DFT results

Crystal, Symmetry, Method, Remark, ΔHf [eV/atom]
C2 Cs2 Pt1, No. 164, HSE, -, -0.1
Cd3 Hg2 Mg1 S6, No. 156, GGA-PBEsol, -, -0.6
Ag2 Hg1 S4 Si1, No. 121, PET-OMat-S (machine-learned potential), -, -0.3
Hg2 O7 V2, No. 12, LDA, doubtful: it includes the strain energy of another functional's geometry, -1.8
Al4 N3 P1, No. 6, vdW-DF-cx, doubtful: it includes the strain energy of another functional's geometry, -1.1
Ga1 In1 Sc1 Zr1, No. 99, r²SCAN, -, -0.5
ordered Cd0.5Zn0.5PbBi2, No. 82, GGA-PBEsol, -, 0.2
ordered Hf1.5Ti0.5Rh, No. 123, HSE, -, -0.7
Ga4 La1 Pt3, No. 123, GGA-PBEsol, -, -0.8
Ga2 S1 Se1 Te1, No. 9, WC, doubtful: it includes the strain energy of another functional's geometry, -0.5
F6 Rb1 Ta1, No. 225, SevenNet-l3i5 (machine-learned potential), -, -3.3
Al3 Ba1 Cu6 Sr2, No. 12, GGA-PBEsol, -, -0.2